DFT results

compound; symmetry; case; method; electron affinity [eV]
BiSbTe3; R3m; sheet, layer count 3; DFT-LDA; 4.69